First-principles data

crystal; space group; system; theory; remark; result
monoclinic ZrO2, space group P21/c; -; +2% biaxial strain relative to the polar phase's (111) plane, lowest-energy orientation for this phase; r²SCAN+rVV10; -; "average volume per cation 33.93 Å^3; average biaxial film stress σf (compressive negative) -1.8 GPa"
aqueous Si(OH)3-Cl + HF reaction (Si-Cl cleavage); -; 3 extra explicit H2O, [etchant] = 1 M, direct route, no adduct; ωB97M-V/C-PCM//B3LYP-D4; "this method missed its lab check; the change with temperature is unreliable"; log10 of the reaction rate per bond in 1/s from the Eyring equation at 80 °C with 1 M etchant 4.0
Σ65 (810)[001] symmetric tilt grain boundary in fcc Ir; -; -; PBEsol+SOC + Landauer transport; the same calculation in r2SCAN missed its lab check; "resistance-area product 0.443 fΩ m²; R̄ 46.1 %; Landauer conductance per unit cross-sectional area 1.039 ×10¹⁵ S/m²"
Si(100)-2×1:H, with a single H on every dimer atom; -; reaction Si-H* + SiH4 → Si-SiH3* + H2, 10 Pa gas pressure, 1.18 nm² cell; transition-state theory on HSE06-D3(BJ)//r²SCAN+rVV10; "r2SCAN+rVV10 missed its lab check on sticking probabilities; with estimated vibrations"; "log10(net TOF / s⁻¹) at 150 °C, without competing reactions -24.0; log10(net TOF / s⁻¹) at 250 °C, without competing reactions -19.0; log10(net TOF / s⁻¹) at 350 °C, without competing reactions -15.6; log10(net TOF / s⁻¹) at 450 °C, without competing reactions -13.1"
fcc Al(111) with a flat, clean surface; -; primitive surface cell; r²SCAN + Boltzmann transport; this method missed its lab check; "surface diffuseness 1 − p (0 = fully specular) 0.484; excess resistivity × film thickness per surface, thick-film limit 4.58 μΩ cm nm; diffuse scattering fraction 1 - p before relaxation (0 for specular scattering) 0.484; Δρ·d per surface, thick-film limit, p = 0 9.47 μΩ cm nm"
tantalum trialuminide; I4/mmm; native aluminum interstitial, D0₂₂ phase; PBEsol; not checked against measurements; effective formation energy at 300 °C and exact stoichiometry 4.09 eV
bare Ru(0001) vs. a-Ta2O5 (4.7 OH/nm²); -; "initial uptake of bis(ethylcyclopentadienyl)ruthenium after the inhibitor 3-hexyne (100 Pa; a full layer wherever it stays), partial pressure of the precursor: 10 Pa"; transition-state theory on optB88-vdW//r²SCAN+rVV10 (no better than guessing on published processes); "r2SCAN+rVV10 missed its lab check on sticking probabilities; first steps on ideal surfaces, not a film's selectivity; one patch of a glass that a learned potential made; the limits are for a further step that takes 1 s or no time; the slab has a lower form; this approach missed its lab check on selectivity; uptake on Ru(0001) is rough"; "lower limit of log10 of the uptake-rate ratio Ru(0001)/Ta2O5 at 150 °C -17.2; lower limit of log10 of the uptake-rate ratio Ru(0001)/Ta2O5 at 250 °C -15.0; upper limit of the common logarithm of the uptake rate on Ru(0001) divided by that on Ta2O5, 150 °C -10.4; upper limit of the common logarithm of the uptake rate on Ru(0001) divided by that on Ta2O5, 250 °C -9.2"
amorphous HfO2 with 6.7 OH per nm²; -; "reaction HfCl4 → HfCl3* + Cl* at a full inhibitor layer of 2,2,6,6-tetramethyl-3,5-heptanedione (enol) (bound by Hthd + OH* → C11H19O2* + H2O; 1.7 per nm²), less one molecule per cell,, 1.19 nm² cell"; ωB97M-V//r²SCAN+rVV10; "not checked against measurements; one patch of a glass that a learned potential made"; "apparent activation energy relative to the separated reactants -2.58 eV; activation barrier relative to the adsorbed state 0.38 eV; change in transition-state energy due to the inhibitor (inhibited − uninhibited, most favorable site on each) -0.03 eV; reaction energy to the adsorbed products, relative to the separated reactants -3.16 eV"